First-principles data

r2SCAN+rVV10 gives monoclinic K$_3$Sc$_3$Zr$_2$O$_{10}$ (Cm) a G-modulus of 40 GPa.